the C49 ZrSi2(001) / 7.3 Cl atoms per nm² / C49 ZrSi2(001) junction, listed from the bottom up, close-packed rows parallel | RPBE (remark: the same calculation in r2SCAN missed its lab check; an idealized interface; the parted faces rebuild; a lower structure may exist) | work of separation (at the weakest cut): 0.18 J/m²
m-zirconium oxide, Li$_{Zr}$, most stable configuration of each charge state | HSE (remark: a doubtful state; not checked against measurements) | relaxation volume (charge 0): 2.3 Å³
amorphous In_1Ga_1Sn_1O_x | DD-PBE0 (remark: a learned potential made the glass; not checked against measurements; larger cells give narrower gaps) | calculated gap with tail states: 3.37 eV
dissociation of an isolated RuBr(CO)$_3$ molecule into Ru(CO)$_3$ and Br⁻ upon capture of a free electron | r2SCAN-D4//ωB97X-D3(BJ) (remark: not checked against measurements) | thermochemical threshold energy at 0 K: -0.30 eV
amorphous InGaZnO_x (In/Ga/Zn molar ratio 5/1/3), O atom (bonded to 2 In and 2 Zn; 3.14 Å from the defect) at an O vacancy (charge 0; the missing O was bonded to 1 Ga and 2 Zn; nearest metals Ga at 1.6 Å, Zn at 1.7 Å, Zn at 1.7 Å, Zn at 3.0 Å and Zn at 3.2 Å) | LAK on r2SCAN geometries (remark: such values missed their lab check; a learned potential made the glass) | quadrupole coupling C_Q of ¹⁷O: -2.48 MHz
trigonal SiO$_2$ (silicon dioxide) (P3$_1$21), alpha-quartz form, [10$\bar{1}$$\bar{1}$] tensile test, cell otherwise relaxed | r²SCAN (remark: this method missed its lab check; the functionals may not fail in the same way; the indices depend on the axes' setting, which may be turned 180° about c from the usual one) | ratio of the ideal strength to the Young's modulus: 0.040
the gas-phase dissociative electron attachment e⁻ + ZrOBr → ZrO⁻ + Br | ωB97M-V//ωB97X-D3(BJ) (remark: not checked against measurements) | thermochemical threshold energy at 0 K: 2.97 eV
Cd-substituted InP (F-43m, In-site dopant fraction 6.25%, dopant concentration 1.2×10²¹ cm⁻³), periodically repeated neutral impurity, at the pure host's r2SCAN+rVV10 lattice constants, SOC not included | TASK on r2SCAN geometries (remark: the same calculation in HSE06 missed its lab check) | rise of the absorption edge (undoped host with as many holes in rigid bands): 0.502 eV | optical effective mass (undoped host with as many holes in rigid bands): 0.520 m_e | unscreened plasma energy (undoped host with as many holes in rigid bands): 1.80 eV
the 180° domain wall on (010) in polar orthorhombic (Pca21) HfO2, with the tetragonal pattern kept and the polar layers in register, at -2% biaxial strain across the polar axis | GGA-PBEsol (remark: not checked against measurements) | wall energy: 472.8 mJ/m² | barrier for the whole wall to move one step (with oxygen staying in its cation tetrahedron): 40.8 mJ/m² | change in polarization across the wall (with oxygen staying in its cation tetrahedron): 120.9 μC/cm²
atomic bromine adsorbed as a layer on Mo(111), surface cell area 1.2 nm² | rev-vdW-DF2 | mean formation energy per adsorbate (0.8 per nm², against Br2(g)): -2.83 eV | mean formation energy per adsorbate (5.0 per nm², against Br2(g)): -2.94 eV | mean formation energy per adsorbate (5.8 per nm², against Br2(g)): -2.94 eV | mean formation energy per adsorbate (6.7 per nm², against Br2(g)): -2.84 eV | mean formation energy per adsorbate (7.5 per nm², against Br2(g)): -2.71 eV | mean formation energy per adsorbate (9.2 per nm², against Br2(g)): -2.32 eV
cubic Au (gold) (Fm$\bar{3}$m), free-standing [110] NW (diameter 0.55 nm), periodic cell containing 4 atoms | PBEsol on rescaled r2SCAN geometries (remark: not checked against measurements) | excess energy over the bulk crystal (0 K): 0.977 eV/atom | excess energy per nominal surface area (0 K): 1.26 J/m²
bare Ru(0001) surface, reaction [C6H17N2Si]* + Hf(NMe2)4 → NMe2* + [C6H17N2Si]Hf(NMe2)3* (Hf(NMe2)4 = tetrakis(dimethylamido)hafnium) at a full inhibitor layer of bis(dimethylamino)dimethylsilane (bound by SiMe2(NMe2)2 → SiC6H17N2* + ½ H2; 1.9 per nm²), 1.57 nm² surface unit cell, gas-phase pressure of 10 Pa | transition-state theory on rev-vdW-DF2//r2SCAN+rVV10 (remark: not checked against measurements; from a constrained structure, not a true saddle; with estimated vibrations) | log10 of the rate constant of the reaction from the adsorbed state in s⁻¹ (250 °C): -15.5
Si-O bond breaking by H$_3$PO$_4$(aq) plus H$_3$O⁺(aq) in SiO$_2$ modeled as a Si(OH)$_2$F-OSiH$_3$ cluster, microsolvated by 3 additional H2O, c(preassociated etchant) = 1 mol/L, associative path | ωB97M-V/SMD//B3LYP-D4 (remark: this method missed its lab check) | Gibbs energy barrier at 25 °C (largest rise from the reactants or any minimum reached first): 65.2 kJ/mol | log10 of the Eyring rate per bond in s⁻¹ (25 °C, 1 mol/L of preassociated etchant): 1.4
W(110) with adsorbed SiH$_2$CH$_3$ | rev-vdW-DF2 | net Bader charge on the adsorbate: -0.44 e | work function change on adsorption (one adsorbate per 1.14 nm²): -0.42 eV | highest harmonic wavenumber of the adsorbate: 3035 cm-1
amorphous Ga2O3, Ga atom (neighbours O at 1.86, 1.86, 1.97 and 2.01 Å; nearest metal Ga at 2.66 Å; 1.8 Å from the defect) at an O vacancy holding one H (charge 0; as H on metal; the missing O was bonded to 3 Ga; nearest metals Ga at 1.2 Å, Ga at 1.8 Å, Ga at 2.5 Å, Ga at 3.1 Å and Ga at 3.2 Å) | r²SCAN (remark: a learned potential made the glass; this form is never the stable one in HSE06) | net s spin on the atom (in its PAW sphere): 0.021 electrons | net p spin on the atom (in its PAW sphere): 0.030 electrons | net d spin on the atom (in its PAW sphere): 0.020 electrons
amorphous InGaZnO$_4$ generated with a cooling rate of 3 K/ps, Ga atom (bonded to 5 O at 1.87 to 2.13 Å) (the lower in coupling of 2 such), defect-free, melt-quenched sample 3 | r²SCAN (remark: such values missed their lab check; a learned potential made the glass) | quadrupole coupling C_Q of ⁷¹Ga: -15.6 MHz | field-gradient asymmetry η: 0.48
dissociation step *CCN → *CN + *C on the (111) facet of Rh | optB88-vdW//rev-vdW-DF2 (remark: not checked against measurements) | reaction energy (each species adsorbed separately): 0.04 eV
antipolar orthorhombic (Pbca) Hf0.5Zr0.5O2 with Ca on 3.12% of the cation sites and compensating vacancies on 1.56% of the O sites, clamped to the polar phase's (001) plane at +2% biaxial strain, in its own lowest orientation, one quasi-random Zr16Hf15CaO63 cell | r2SCAN+rVV10 | effective coordination number of Ca: 6.0 | mean bond length of Ca: 2.327 Å | effective coordination number of Hf: 6.7 | mean bond length of Hf: 2.139 Å | effective coordination number of Zr: 6.7 | mean bond length of Zr: 2.158 Å
Zr–O bond-breaking reaction of the ZrO$_2$ model cluster Zr(OH)$_3$-OZr(OH)$_3$ with HO$_2$⁻ (O–O bond retained) in water, 3 additional explicit water molecules, 1 M etchant, pathway in which the metal first binds the incoming group | ωB97M-V/C-PCM//B3LYP-D4 (remark: this method missed its lab check; includes the metal's uptake of water; the metal may hold too few waters; forms with a further bridge, which can be much lower, were left out) | Gibbs energy of the reactant complex relative to the separated reactants (25 °C): -100.4 kJ/mol | Gibbs energy of the first intermediate relative to the separated reactants (with the bond whole and a new group other than water on the metal, 25 °C): -132.3 kJ/mol | Gibbs energy of the second transition state relative to the separated reactants (H transfer, 25 °C): -129.0 kJ/mol | Gibbs energy of the second intermediate relative to the separated reactants (with the bond whole and a new group other than water on the metal, 25 °C): -153.8 kJ/mol | Gibbs energy of the third transition state relative to the separated reactants (Zr-O forms and H transfer, 25 °C): -123.4 kJ/mol | Gibbs energy of the third intermediate relative to the separated reactants (with the bond whole and a new group other than water on the metal, 25 °C): -160.5 kJ/mol
short-circuited TaN(111)/Pca2_1-HfO$_2$(001)/TaN(111) heterostructure with each electrode terminated by its Ta plane, 8 cation layers, rock-salt TaN strained to match the film, abrupt interfaces, single domain, polarization referenced to cubic fluorite | spin-polarized r2SCAN+rVV10 on geometries relaxed without spin (remark: the same calculation in r2SCAN+rVV10 missed its lab check; an electrode reconstructed; includes any change in the interface's bonding) | change in the electron barrier on polarization switching (pointing away from the electrode minus toward it): -0.67 eV
Si(100)(2×1)-Cl, one Cl atop each dimer atom, etch step (*Si)2(*SiCl)Si• + BCl3(g) → (*Si)2(*SiCl)SiCl + BCl2(g) (the dangling bond taking Cl from BCl3), 1.18 nm² surface cell | HSE06-D3(BJ)//r2SCAN+rVV10 with a ωB97M-V cluster correction (remark: not checked against measurements) | adsorption energy before reaction (negative if bound): -0.35 eV | reaction energy (from the separated reactants to the separated products): 0.94 eV | reaction energy (from the separated reactants to the adsorbed products, before desorption): 0.70 eV | desorption energy of the gaseous product: 0.23 eV
In–O bond cleavage in In(OH)$_2$(H$_2$O)-OIn(OH)$_2$(H$_2$O) (a cluster model of In$_2$O$_3$) by aqueous NH$_2$OH attacking through its O atom, 3 additional explicit water molecules, 1 M etchant, pathway in which the metal first binds the incoming group | ωB97M-V/SMD//B3LYP-D4 (remark: this method missed its lab check; includes the metal's uptake of water; the metal may hold too few waters; forms with a further bridge, which can be much lower, were left out) | Gibbs energy of the reactant complex relative to the separated reactants (25 °C): -22.2 kJ/mol | Gibbs energy of the first transition state relative to the separated reactants (In-O forms, 25 °C): -7.3 kJ/mol | Gibbs energy of the first intermediate relative to the separated reactants (with the bond whole and a new group other than water on the metal, 25 °C): -36.1 kJ/mol | Gibbs energy of the second intermediate relative to the separated reactants (with the bond whole and a new group other than water on the metal, 25 °C): -41.4 kJ/mol | Gibbs energy of the third transition state relative to the separated reactants (In-O breaks, 25 °C): -9.5 kJ/mol | Gibbs energy of the product complex relative to the separated reactants (25 °C): -14.0 kJ/mol
alpha-aluminium oxide (R$\bar{3}$c), C$_{O}$ | HSE | emission width at 300 K (electron capture at charge 0): 0.87 eV
gas-phase reaction InCl3(NH3) → InCl3 + NH3 | PBE0-D3(BJ) | In-N distance to the leaving ligand in the reactant: 2.284 Å | total Wiberg-Mayer bond order to the leaving ligand: 0.38 | relaxed force constant of the bond that breaks: 100 N/m | Bader charge on the leaving ligand in the reactant: 0.15 e | electronic dissociation energy to unrelaxed fragments: 141 kJ/mol